## Si(111), with one H on each top Si atom, etch step (*Si)GeCl3 + Cl(g) → *Si• + GeCl4(g) (Cl• breaking the last Ge-Si back bond, from the Ge side), 1.15 nm² cell
HSE06-D3(BJ)//r2SCAN+rVV10 with a CCSD(T) cluster correction results
remark: this method missed its lab check on barriers; its electronic state is in doubt; semilocal DFT tends to lower or remove radicals' barriers; the saddle covers only a later part of the step; the saddle covers only part of the step
barrier for the reverse step, starting from the adsorbed products: 0.88 eV